[r2SCAN meta-GGA] RbGaP (space group C2/m): mean electron effective mass = 0.25 electron masses
[BLYP] CsLiCdO₂ (cesium lithium cadmium oxide) (space group C2/m): mean electron effective mass = 0.34 electron masses
[PBEsol+D3(BJ)] Rb₄Al₃InBi₄H₄ (space group P3m1): mean electron effective mass = 0.04 electron masses
[GGA-PBEsol] InSnBr₃ (indium tin bromide) (space group R3̄) (remark: doubtful): mean electron effective mass = 0.67 electron masses
[mTASK] Cs₃RbPb₄Br₁₂ (cesium rubidium lead bromide) (space group Im3̄m): mean electron effective mass = 0.25 electron masses
[rev-vdW-DF2] ZrNI (space group P4/nmm) (remark: doubtful): mean electron effective mass = 1.49 electron masses
[vdW-DF3-opt2] Ge2ZrF8 (space group C2/m) (remark: doubtful): mean electron effective mass = 1.59 electron masses
[v2-sregTM] Sr₄AsPClBr (space group P2/m) (remark: doubtful): mean electron effective mass = 0.47 electron masses
[r2SCAN+rVV10] C₁₄N₂H₆SeS (space group P1): mean electron effective mass = 0.44 electron masses
[HSEsol] ordered W₀.₅Mo₀.₅O₃ (space group Pm) (remark: doubtful): mean electron effective mass = 0.72 electron masses
[r2SCAN meta-GGA] InGaSe3 (space group C2/m), sheet, 2 layers: mean electron effective mass = 0.20 electron masses
[GGA-PBEsol] MgCdAgInS₄ (space group Cm): mean electron effective mass = 0.12 electron masses